Calculated properties

InGaZnO<sub>4</sub> in the amorphous state, O atom (neighbours Ga at 1.85 Å (which has 4 O), Zn at 2.05 Å (5 O), Zn at 2.12 Å (5 O), In at 2.19 Å (5 O); 3.77 Å from the defect) at interstitial H (charge -1; as H on metal; nearest metals Zn at 1.6 Å, In at 1.9 Å, Zn at 2.6 Å, Ga at 3.0 Å and In at 3.3 Å); LAK ΔSCF on r2SCAN geometries (remark: not checked against measurements; a learned potential made the glass; usually not the lowest form at this charge; without the cell's charged background, about 0.2 eV higher per unit of positive charge); O 1s binding energy relative to the average for oxygen in the defect-free film: -0.08 eV
cubic Au (gold) [Fm-3m, No. 225], under (110)[1-10] shear, all other stress components relaxed; RPBE (remark: so low a stress is rough, and there may be a later peak); shear stress (true) at 17.5% applied shear strain: 0.72 GPa; shear stress (true) at 21% applied shear strain: 0.66 GPa; shear stress (true) at 24.5% applied shear strain: 0.52 GPa
Al–Ga co-doped polar o-phase ZrO<sub>2</sub> (Pca2_1) with Al on 3.12% and Ga on 3.12% of cation sites, compensated by vacancies on 1.56% of O sites, fully relaxed, one Zr<sub>30</sub>AlGaO<sub>63</sub> SQS, uniform shift-across (SA) switching path through Pbcm, O passing through the cation planes; DFT (PBEsol) (remark: not checked against measurements); ferroelectric switching barrier: 123.6 meV per formula unit; end-point energy difference of the switching path (final minus initial) at fixed dopant arrangement: 8.8 meV per formula unit; spontaneous polarisation along c, taken as half the switched charge: 71.1 μC/cm2
alpha-tin monoxide [P4/nmm, No. 129], Na at the Sn position; r2SCAN+rVV10; minimum Na–O interatomic distance in charge state -1: 2.28 Å; Δr(Na) from the lattice site, q = -1: 0.15 Å
surface-bound SiClOH on silicon-terminated tetragonal MoSi<sub>2</sub>(112); rev-vdW-DF2; Bader net charge Q<sub>ads</sub>: -0.02 e; work function shift on adsorption at 1 adsorbate per 1.24 nm²: -0.08 eV; highest harmonic vibrational frequency of the adsorbate: 3697 1/cm
amorphous In-Zn mixed oxide with a molar In-to-Zn ratio of 1:5, O atom (bonded to 4 Zn; 3.14 Å from the defect) at an O vacancy (charge 0; the missing O was bonded to 1 In and 4 Zn; nearest metals Zn at 1.7 Å, Zn at 1.7 Å, In at 2.3 Å, Zn at 2.3 Å and Zn at 2.4 Å); r2SCAN meta-GGA (remark: not checked against measurements; a learned potential made the glass; it may ionize in a larger cell; with the core hole its sign may differ); ΔE<sub>B</sub>(O 1s, initial state) with respect to the pristine-film O average: -0.22 eV; O 1s BE shift (initial state only, same atom, defective minus pristine): -0.07 eV
the reactant complex of the gas-phase insertion Si(CH3)3(N(CH3)2) + SiH2 → CH3N(CH3)Si(CH3)2SiH2CH3, singlet; ωB97X-D3(BJ); distance between the Si and C atoms whose bond is broken in the reaction: 1.86 Å; bond order (Mayer) of the Si–C bond broken on going from reactants to products: 1.19; silicon–silicon distance for the bond formed by the reaction: 3.08 Å; bond order (Mayer) of the Si-Si bond created by the reaction: 0.06; silicon–carbon distance for the bond that the reaction forms: 3.40 Å; Si-C Mayer bond order (bond formed by the reaction): 0.00
the gas-phase dissociative electron attachment e⁻ + BHF → BH⁻ + F; PBE0-D3(BJ)//ωB97X-D3(BJ) (remark: not checked against measurements); 0 K thermochemical limit for the reaction: 6.18 eV
surface step Al(CH<sub>3</sub>)<sub>2</sub>* + ScBr<sub>3</sub>* → Al(CH<sub>3</sub>)<sub>2</sub>Br* + ScBr<sub>2</sub>* on the Al/Sc-terminated (111) face of Al<sub>3</sub>Sc; rev-vdW-DF2 (remark: this method missed its lab check; the saddle is only one stage's, and another may be higher; a lower path, on which other bonds change too, may exist; DFT didn't follow the whole path); transition-state energy relative to the separately adsorbed reactants: 1.13 eV
Al<sub>2</sub>O<sub>3</sub> (amorphous, 7.2 surface OH per nm²), C atom (in CO2; bonded to 2 O, and to O of the surface) of reacted CO2 (turned into CHO3 (with OH from the slab, on Al)), coverage = 0.90/nm2; PBEsol ΔSCF on r2SCAN+rVV10 geometries (remark: one small patch, and a learned potential made the glass; the surface is metastable, as it has a lower form; other products may be lower; less sure, as electrons probably drifted into a level that the hole pulls down); E<sub>B</sub>(C 1s) (adsorbate-free surface E<sub>vac</sub> = 0, calibrated to one experimental line): 295.25 eV
borophosphosilicate glass (BPSG) with 3 B and 2 P atoms per 14 Si atoms (Si<sub>28</sub>B<sub>6</sub>P<sub>4</sub>O<sub>75</sub> cell), reaction B-O + H2O → B-OH + H-O of one molecule with one B-O bond, single representative site, bond length 1.35 Å, bond angle 142° at the leaving O, nearest neighbors 3 O for the attacked B and 1 B and 1 Si for the leaving O; transition-state theory on r2SCAN+rVV10 (remark: not checked against measurements; the glass is a bond-switching model; may be several orders of magnitude too high; no tunnelling or back reaction); log10 of the reaction rate constant k in s⁻¹ at 25 °C, starting from the molecular precursor state beside the bond: -8.3; log10 per-bond rate (s⁻¹, equilibrated with 1 bar of gas, 25 °C): -8.3
cubic CaF<sub>2</sub> (calcium fluoride) [Fm-3m, No. 225], vanadium at the Ca position, using elemental reference phases for the atomic chemical potentials; r2SCAN with HSE06 band edges (remark: not checked against measurements); formation energy with the Fermi level at midgap: 3.41 eV; most stable charge state with the Fermi level at midgap: 1 e
amorphous In-Zn mixed oxide with a molar In-to-Zn ratio of 2:1, Zn atom (bonded to 4 O; 3.26 Å from the defect) at an O vacancy (charge +2; the missing O was bonded to 3 In; nearest metals In at 2.2 Å, In at 2.4 Å, In at 2.6 Å, In at 3.2 Å and Zn at 3.3 Å); HSE06 on r2SCAN geometries (remark: such values missed their lab check; a learned potential made the glass); zinc-67 quadrupolar coupling C_Q: 10.3 MHz
Si(100)-2×1 saturated with one NH<sub>2</sub> and one H per dimer (NH<sub>2</sub> groups aligned on one side of the row), band of the N-H stretch of weakly hydrogen-bonded NH bonded to two Si (one mode per cell) at the reacting site after the step N-H* + SiMe3(NMe2) → N-SiMe3* + HNMe2, cell area 1.2 nm²; r2SCAN+rVV10 (remark: not checked against measurements; this method's intensities are noisy on Si and Ge, and weak ones by twofold or more; the product may have lower forms); integrated IR absorption intensity per cell, polarised along the surface normal: 0.0 km/mol
single H2O inserted into amorphous In-Ga-Zn oxide (3:1:2 cation ratio) as an intact molecule or an OH pair, charge 0, as two hydroxyls, with O bonded to Ga at 1.86 Å, Zn at 2.02 Å, and O bonded to In at 2.11 Å, In at 2.33 Å; r2SCAN meta-GGA (remark: a learned potential made the glass); highest harmonic LVM wavenumber of the defect in a rigid host: 3774 1/cm; Bader charge averaged over those O atoms: -1.28 e
Cu atom dissolved interstitially in amorphous Si<sub>4</sub>O<sub>5</sub>N<sub>2</sub>, averaged over the lowest-energy site in each cell; DD-PBE0 on r2SCAN geometries (remark: not checked against measurements; a learned potential made the glass); trap level E<sub>t</sub> − E<sub>v</sub> (2+/1+): 1.46 eV
amorphous SiO2 with 4.1 OH per nm², reaction [C4H9O3P]H* + MoOCl4 → [C4H9O3P]MoOCl3* + HCl at a full inhibitor layer of butylphosphonic acid (bound by BuPO3H2 + OH* → PC4H10O3* + H2O; 3.4 per nm²), less one molecule per cell,, 1.45 nm² cell, gas at 10 Pa; transition-state theory on r2SCAN+rVV10 (remark: not checked against measurements; from a constrained structure, not a true saddle; one patch of a glass that a learned potential made; the products lie above the transition state; the slab has a lower form; with estimated vibrations); Arrhenius activation energy referenced to the adsorbed state at 400 °C: 1.27 eV; log10 of the pre-exponential factor for the reaction from the adsorbed state in s⁻¹ at 400 °C: 13.2; lg(k/s⁻¹) for the reaction starting from the adsorbed state, 400 °C: 3.7; base-10 logarithm of the reactive sticking coefficient, 400 °C: -6.7
cyclo[CH(SiI<sub>2</sub>)CHCHCHCH]* ⟶ (Cp)* + SiI<sub>2</sub>* on TaSi<sub>2</sub>(10-12) with Si termination; optB88-vdW//rev-vdW-DF2 (remark: not checked against measurements); reaction energy with each species adsorbed separately: 0.46 eV
formation of SiH<sub>2</sub>F<sub>2</sub> and GeH<sub>4</sub> from HF and SiH<sub>2</sub>F(GeH<sub>3</sub>) in aqueous solution, 1 M undissociated species in pure water, implicit solvent only; LC-ωPBE-D3(BJ)/SMD//B3LYP-D4 (remark: checked against only a few measurements; the continuum hydrates HF too weakly); ΔG of reaction (25 °C): -120.7 kJ/mol
In-Ga-Zn oxide (amorphous, 2:1:1 metal atomic ratio), Zn atom (bonded to 4 O; 3.98 Å from the defect) at an O vacancy holding one H (charge -1; as H on metal; the missing O was bonded to 3 In and 1 Zn; nearest metals Zn at 1.8 Å, In at 2.2 Å, In at 2.7 Å, In at 2.8 Å and In at 3.4 Å); LAK on r2SCAN geometries (remark: such values missed their lab check; a learned potential made the glass; it may ionize in a larger cell; metals trap two of the electrons, and in HSE06 such forms are almost never as stable as charge +1); zinc-67 quadrupolar coupling C_Q: -22.5 MHz
the reaction Ni(iPr-dad)2* → Ni(CH3CH(CH3)NCHCHNC(CH3)CH3)(iPr-dad)* + H* on Al/Ni-terminated NiAl(110), iPr-dad: 1,4-diisopropyl-1,4-diazabutadiene; RPBE//rev-vdW-DF2; transition-state energy relative to the gas-phase reactant: 1.44 eV
isolated neutral Ti–Rh atom pair, energy: CM frame, scattering: classical, potential: repulsive part, state: lowest found; scalar-relativistic MP2 (remark: not checked against measurements; less sure, as one determinant describes the pair poorly; far from CCSD(T), as second order isn't enough); momentum transfer cross-section σ<sub>mt</sub> at a collision energy of 100 eV: 3.59 Å²; momentum transfer cross-section σ<sub>mt</sub> at a collision energy of 300 eV: 2.36 Å²; momentum transfer cross-section σ<sub>mt</sub> at a collision energy of 1000 eV: 1.35 Å²; momentum transfer cross-section σ<sub>mt</sub> at a collision energy of 3000 eV: 0.693 Å²
β-Ga2O3 [C2/m], interstitial N, net spin 1 μB at charge +4 and 0 μB at charge +3; r2SCAN meta-GGA (remark: the same atoms are lower as another defect; one charge would lose its carrier to a band; such values missed their lab check); effective vibrational energy ħΩ of the charge +4 state along the +4/+3 configuration coordinate: 36 meV; reorganisation energy λ for q = +3, starting at the q = +4 equilibrium geometry: 1.90 eV; HR factor, q = +3, starting at the q = +4 geometry: 38; effective vibrational energy ħΩ of the charge +3 state along the +4/+3 configuration coordinate: 46 meV; spectral width of the emission at T = 0 K (e⁻ capture, initial q = +4): 0.67 eV
monoclinic zirconia, pair made of Al at the Zr position and a H interstitial, most stable configuration of each charge state; HSE06 hybrid DFT (remark: not checked against measurements); formation energy relative to the unstrained crystal at -1.5% hydrostatic volume strain, defect charge 0: -40 meV; formation energy relative to the unstrained crystal at +1.5% hydrostatic volume strain, defect charge 0: 42 meV; E<sub>form</sub>(ε<sub>biax</sub> = -2%) − E<sub>form</sub>(ε<sub>biax</sub> = 0), (001) plane, q = 0: -370 meV; formation energy change ΔE<sub>form</sub> of the defect in charge state 0 (uniaxial stress ∥ [100], -1% strain): -7 meV; formation energy change ΔE<sub>form</sub> of the defect in charge state 0 (uniaxial stress ∥ [100], +1% strain): 10 meV
otherwise clean Si(001)-2×1, reaction SiH2Cl* → SiH2* + Cl* (decomposition of an adsorbed fragment; the group's Cl moves to a surface Si atom that is three or more bonds from its site, and its Si atom bonds to a surface Si atom that is two bonds from its site) at the two atoms of one dimer (Ge-SiH2Cl and Ge-Cl), 2.36 nm² cell; rev-vdW-DF2//r2SCAN+rVV10 (remark: not checked against measurements; a state with two lone dangling bonds may have a lower, spin-polarized form); energy change of the reaction: -0.39 eV
In-Ga-Zn oxide (amorphous, 1:3:2 metal atomic ratio), Ga atom (bonded to 5 O; 3.32 Å from the defect) at interstitial H (charge -1; as a hydroxyl; nearest metals Zn at 2.6 Å, Ga at 2.6 Å, Ga at 2.7 Å, In at 3.3 Å and In at 3.3 Å); HSE06 on r2SCAN geometries (remark: such values missed their lab check; a learned potential made the glass; metals trap two of the electrons, and in HSE06 such forms are almost never as stable as charge +1); quadrupole interaction constant C_Q of the ⁷¹Ga nucleus: 23.8 MHz
isolated neutral P–Ca atom pair, energy: CM frame, scattering: classical, potential: repulsive part, state: lowest found; scalar-relativistic MP2 (remark: not checked against measurements); momentum transfer cross-section σ<sub>mt</sub> at a collision energy of 100 eV: 3.36 Å²; momentum transfer cross-section σ<sub>mt</sub> at a collision energy of 300 eV: 1.92 Å²; momentum transfer cross-section σ<sub>mt</sub> at a collision energy of 1000 eV: 0.830 Å²; momentum transfer cross-section σ<sub>mt</sub> at a collision energy of 3000 eV: 0.361 Å²
gas-phase electron-impact dissociative ionization e + Co(NH<sub>2</sub>)<sub>2</sub> → Co(NH<sub>2</sub>)⁺ + NH<sub>2</sub> + 2e; CCSD(T)//ωB97X-D3(BJ) (remark: not checked against measurements); 0 K thermochemical limit for the reaction: 10.96 eV
free-standing 2H-MoS<sub>2</sub> monolayer with Cl at the S site; HSE06 hybrid DFT (remark: such sites, shapes and spins missed their lab check); overall spin moment when the charge is +1: 0.0 μB; d<sub>NN</sub>(Cl–Mo), q = +1: 2.45 Å; Bader charge of Cl for the defect in charge state +1: -0.50 e; overall spin moment when the charge is 0: 1 μB; d<sub>NN</sub>(Cl–Mo), q = 0: 2.47 Å; Bader charge of Cl for the defect in charge state 0: -0.54 e
gaseous ScCl3, name: scandium trichloride; ωB97M-V without VV10//ωB97X-D3(BJ); net dipole moment: 0.01 D
single Pt adatom on a (1×1) Pt monolayer on Ru(0001); r2SCAN+rVV10 (remark: the added element's arrangement is assumed); nearest Pt neighbor distance in the transition-state geometry of the most favorable hop: 2.52 Å; z<sub>TS</sub> − z<sub>top</sub>(clean) for the lowest-barrier hop: 2.03 Å; atoms-in-molecules (AIM) charge at the saddle point of the minimum-barrier hop: -0.08 e; adatom local spin magnetic moment, magnitude, by Hirshfeld analysis at the saddle of the minimum-barrier hop: 0.00 μB
monoclinic hafnium oxide, pair made of Nb at the Hf position and an O monovacancy, at the O site with 3 Hf neighbors (average distance 2.08 Å), spin moment 1 μB in the -2 charge state and 2 μB in the -3 charge state, with the -2 charge state in a metastable structure; r2SCAN meta-GGA (remark: the spin is unsure; such energies were too low in their lab check); E<sub>opt</sub> (vertical), electron photoionization to the conduction band from charge -3: 0.82 eV